SCAN run on Fe2MnPtB4 (space group Pm) finished: density of states within about 0.2 eV of the Fermi level = 0.479 states/eV per atom, spin polarisation near the Fermi level = -15.57 %, largest spin moment on one atom = 2.181 μB
LDA+U run on CuNi2O3 (space group I4/mmm, #139) finished: density of states within about 0.2 eV of the Fermi level = 0.381 states/eV per atom, spin polarisation near the Fermi level = 48.88 %, largest spin moment on one atom = 1.744 μB
LAK run on AuCuSnBi (space group P3m1, #156) finished: density of states within about 0.2 eV of the Fermi level = 0.420 states/eV per atom, mean Fermi velocity = 8.528 10⁵ m/s
GFN1-xTB (tight binding) run on NbMoS2Se2 (space group P3m1, #156) finished: density of states within about 0.2 eV of the Fermi level = 0.780 states/eV per atom